- Co2Ag3Al2 (C2/m): DFT-PBEsol density of electronic states g(E) within roughly 0.2 eV on either side of the Fermi level 0.643 states/eV per atom